At the DFT (PBEsol) level, Al substituting for Ru at the Σ9 (221)[1-10] symmetric tilt grain boundary in CsCl-type RuAl (interface area per antisite atom A = 0.80 nm²) (remark: not checked against measurements) shows a Rice-Wang change in work of separation per antisite atom, with the antisite atom at its most stable site on either fracture surface (negative = embrittling) of -1.42 eV.
At the r2SCAN+rVV10 level, the reaction RuO4 → RuO3* + O* at a full inhibitor layer of pyrrole (bound by pyrrole → C4H4N* + ½ H2; 3.9 per nm²), less one molecule per cell, on bare TiN(100) (1.78 nm² cell) (remark: an unconfirmed saddle; the inhibitors move aside, over an unknown barrier) shows a TS bond length of the reacting Ru–O pair of 2.87 angstrom and a TS bond length of the reacting O–Ti pair of 1.71 angstrom.
According to scalar-relativistic Hartree-Fock, a two-atom system of uncharged B and Ne in free space (lowest-energy state found, with respect to the isolated atoms) (remark: not checked against measurements) has a pair potential V(r) at r = 0.25 Å of 793.2 eV, a pair potential V(r) at r = 0.3 Å of 555.9 eV, a pair potential V(r) at r = 0.35 Å of 410.5 eV, a pair potential V(r) at r = 0.4 Å of 303.2 eV, a pair potential V(r) at r = 0.45 Å of 222.0 eV and a pair potential V(r) at r = 0.5 Å of 162.4 eV.
At the transition-state theory on optB88-vdW//r2SCAN+rVV10 level, H2 adsorbed on methylated amorphous SiO2 (a model of SiOCH), with 2.8 Si-CH3 and 1.4 OH per nm², carrying the product of O-H* + Ru(EtCp)(dmpd) → O-Ru(EtCp)* + Hdmpd (1.45 nm² cell, gas at 10 Pa) (remark: not checked against measurements; one patch of a glass that a learned potential made; the precursor's own reaction is doubtful; the slab may have a lower form) shows a log10(equilibrium coverage) of the molecularly adsorbed species at 250 °C, as a fraction of sites and with reactions neglected of -7.4.
At the r2SCAN meta-GGA level, an O atom (bonded to 1 In and 3 Zn; 3.40 Å from the defect) at an O vacancy (charge +2; the missing O was bonded to 2 In and 2 Zn; nearest metals In at 2.1 Å, Zn at 2.6 Å, Zn at 2.6 Å, In at 2.7 Å and Zn at 3.2 Å) in amorphous In-Zn oxide (In:Zn = 1:3) (remark: not checked against measurements; a learned potential made the glass; includes a lasting rearrangement of the glass; without the cell's charged background, about 0.2 eV higher per unit of positive charge; with the core hole its sign may differ) shows an O 1s XPS binding energy shift (initial-state approximation) referenced to the mean of all O sites in the defect-free film of 0.47 eV and a change in the atom's initial-state O 1s binding energy on introducing the defect of 0.12 eV.
At the r2SCAN+rVV10 level, H2 adsorbed on amorphous WO3 with 4.1 OH per nm² (a model of tungsten's native oxide), carrying the product of O-H* + Ru(EtCp)2 → O-Ru(EtCp)* + EtCpH (slab cell with a surface area of 1.46 nm²) (remark: one patch of a glass that a learned potential made) shows a dipole moment change per cell upon adsorption (positive end outward = positive) of 0.17 e Å, a ZPE correction to E_ads of 0.15 eV and an adsorption entropy ΔS_ads at 250 °C and 1 bar, harmonic approximation of -122 J/(mol K).
According to LAK on r2SCAN geometries, the monoclinic β polymorph of Ga2O3 (C2/m) with Ga-site Ce doping (site fraction 4.17%, dopant density 1.6×10²¹/cm³) (neutral impurity under periodic boundary conditions, site surrounded by 6 O, site-symmetry group m (C_s), cell held at the undoped r2SCAN lattice, without spin-orbit coupling) (remark: the same calculation in HSE06 missed its lab check; dopant states pin the Fermi level, so the carrier count is an estimate) has an electron optical effective mass along a from the rigid bands of the pristine host at equal carrier density of 0.325 m_e, a Drude optical mass parallel to b for the undoped host bands rigidly filled with the same number of conduction electrons of 0.324 m_e and a m_opt along c* of the pristine host under rigid-band electron doping to the same carrier concentration of 0.313 m_e.
At the r2SCAN meta-GGA level, CoSi2 (Fm-3m) (fluorite-type structure, in compression along [110], other stresses relaxed) (remark: not checked against measurements; approximate; only a few wavevectors were tested) shows a Cauchy stress at the first lattice instability (soft-phonon type) of 8.28 GPa and an engineering compression strain at which the crystal first becomes unstable of 5.7 %.
According to DD-PBE0 on HSE06 geometries, the molybdenum interstitial (Mo_i) in monoclinic HfO2 (P2_1/c) (charge -1, spin 1/2, about C1 symmetry, nucleus: Hf with 7 O at 2.12 to 2.27 Å and 1 Mo at 2.53 Å, 2.53 Å from the atom with the most spin) has a Voronoi spin population of the atom of -0.014 electrons.
According to B3LYP-D4/C-PCM with 12 explicit outer waters, [Cu(C4H13N3)(H2O)]+ in aqueous media (roughly tetrahedral, singlet, ligand bound by 3 amine N; ligand, in any protonation state: diethylenetriamine) has a mean copper–amine nitrogen bond length of 2.112 angstrom, a mean Cu–O(aqua) distance of 2.186 angstrom, a count of donated hydrogen bonds to outer-sphere water of 4 and a number of hydrogen bonds accepted from outer-sphere water molecules of 1.
According to HSE06-D3(BJ)//r2SCAN+rVV10, the reaction SiH4(g) → SiH3* + H* (dissociative adsorption) at neighbouring atoms of two dimers in one row (bare Ge and bare Ge) on unpassivated, adsorbate-free Si(001) surface, 2×1 (lateral cell area of 2.36 nm²) (remark: not checked against measurements; a state with two lone dangling bonds may have a lower, spin-polarized form) has an energy change on going from the separated reactants to the product of -1.54 eV.
According to r2SCAN-D4//PBE0-D3(BJ), the gas-phase reaction InMe2(dmp) + H2O → InMe(OH)(dmp) + CH4 (dmp: 3-dimethylaminopropyl) (remark: not checked against measurements) has a ΔH_rxn at 298 K of -81.7 kJ/mol.
According to ωB97M-V//r2SCAN+rVV10, the reaction O-H* + Hf(NMe2)4 → O-Hf(NMe2)3* + HNMe2 (Hf(NMe2)4 = tetrakis(dimethylamido)hafnium) at a full inhibitor layer of ethanol (bound by EtOH + OH* → C2H5O* + H2O; 5.4 per nm²) on amorphous Al2O3 film surface with an areal OH density of 7.2/nm² (slab cell with a surface area of 1.11 nm²) (remark: not checked against measurements; a surface atom is drawn up, over an unknown barrier; from a constrained structure, not a true saddle; one patch of a glass that a learned potential made; the slab has a lower form; the top may be a constrained point on the way into the layer) has a transition-state energy relative to the separated reactants of 0.28 eV.
At the r2SCAN-D4/SMD//B3LYP-D4 level, the aqueous cleavage of the Si-O bond of Si(OH)2F-OSi(OH)3 (a cluster model of SiO2) by H2SO4 (3 further explicit waters, etchant at 1 mol/L, its parts already together, associative path) (remark: this method missed its lab check; the change with temperature is unreliable) shows a base-10 logarithm of the per-bond Eyring rate in s⁻¹ at 80 °C and a pre-associated etchant concentration of 1 mol L⁻¹ of 1.0 and a base-10 logarithm of the per-bond Eyring rate in s⁻¹ at 160 °C and a pre-associated etchant concentration of 1 mol L⁻¹ of 1.1.
According to PBE0-D3(BJ)//ωB97X-D3(BJ), gaseous c-C5F10 (name: decafluorocyclopentane) (remark: not checked against measurements) has a vertical detachment energy (VDE) of the anion of 1.90 eV.
According to r2SCAN-D4//PBE0-D3(BJ), the gas-phase reaction AlH3(NEtMe2) + HF → AlH2F(NEtMe2) + H2 has a ΔH_rxn at 298 K of -190.8 kJ/mol.